First-principles data

Formula	Space group	Case	experiment	Method	Remark	Result
Mg₂SeTe₃Zn₂	No. 160	-	-	MACE-MPA-0 (machine-learned potential)	doubtful: the cell and its end members may not have kept one structure	alloy formation enthalpy from the R3m parent compounds MgZnSe₂ and MgZnTe₂ 42.85 meV/atom
intermetallic La₇Ni₃	No. 186	Ni-site Pd, 16.7% Pd doping	-	PBE	-	D(E) averaged from about 0.4 eV below to about 0.4 eV above EF 1.194 states/eV per atom
CGe₅Si₂	No. 111	-	-	PBEsol	-	E_form 0.30 eV/atom
palladium thiophosphate	No. 164	Pd-site In, 11.1% In doping	undoped Pd3P2S8 (P-3m1): optical gap = 2.2 eV (approximate value)	HSE06@PBE	-	calculated max. energy gap near EF 1.421 eV; calculated energy gap between occupied and unoccupied states 0.627 eV; total spin magnetic moment of the cell 1 μB; highest spin moment of any atom 0.167 μB
osmium cobalt antimonide (OsCoSb₄)	No. 10	(110) surface, slab thickness = 8.5 Å	-	LDA	-	average nearest-neighbor distance 2.474 angstrom; distance between the top and bottom atomic planes of the slab 6.560 angstrom; min. internuclear distance 2.440 angstrom
argutite (germanium dioxide)	-	(100) surface, slab thickness = 6.7 Å	-	PBE	-	ionization potential (IP) 8.45 eV
1T-PdSe2	P-3m1	-	-	PBE	-	D(E) averaged from about 0.4 eV below to about 0.4 eV above EF 0.378 states/eV per atom
YScSi3N4O3	Cmm2	-	-	MACE-MPA-0 (machine-learned potential)	-	maximum phonon frequency at Γ (simulation cell) 1076 1/cm
intermetallic AgCu₅Sn₂	No. 25	-	-	AM05	-	D(E) averaged from about 0.4 eV below to about 0.4 eV above EF 0.255 states/eV per atom
cesium lithium sulfide (CsLi₃S₂)	No. 164	-	-	HSE06	-	calculated E_gap 3.62 eV
wurtzite SiGe	P63mc	(11-20) surface, 11.9 Å film, hydrogen-capped	-	MACE-MPA-0 (machine-learned potential)	-	surface formation energy with respect to the bulk and H₂ molecules 0.161 J m-2
Sb4SeSTe4	Pm	sheet, 1 layer	-	optB88-vdW	-	calculated E_gap 0.85 eV
C₂HfSi	No. 156	Si-site Ga (site 2 of 2), on 1 of 8 sublattice sites	-	PBEsol	doubtful	doped-site bond distance d_avg, averaged over the 4 nearest neighbours 2.092 angstrom
PdSbTe	P213	(001) surface, 10.0 Å film	-	PBE	-	average nearest-neighbor distance 2.689 angstrom; distance between the top and bottom atomic planes of the slab 8.208 angstrom; min. internuclear distance 2.653 angstrom
(11-20) Al₃As₂In₂P₃ surface	No. 160	slab thickness = 8.1 Å	-	PBEsol	-	γ_surf 0.75 J m-2
SSb₂Te₂	No. 160	two-dimensional (2D) nanosheet, 2-layer-thick film	-	BLYP	doubtful	conduction band minimum below the vacuum level 3.58 eV